DFT results

formula & symmetry & system & functional & remark & result \\
\hline
ordered GeS0.5Te0.5(010) & P21/m & 4.0-Å-thick slab & HSE06 hybrid DFT & - & electron affinity 3.92 eV \\
NbIr2Rh & P4/mmm & neutral Rh antisite on the Ir site (RhIr), 32-atom simulation cell, with respect to the elemental phases & mBEEF & doubtful: it includes the strain energy of another functional's geometry & formation energy 0.09 eV \\
SrTl3 & - & film with its surfaces parallel to the (111) planes, roughly 8 Å in thickness, outermost Sr sites occupied by Ca & r2SCAN meta-GGA & doubtful: the k-mesh, or the interpolation on it, may be too coarse & density of states within about 0.2 eV of the Fermi level 0.678 states/eV per atom \\
Tl2ZnF4(001) & I4/mmm & 20.7-Å-thick slab & HISS & - & ionization energy 7.17 eV \\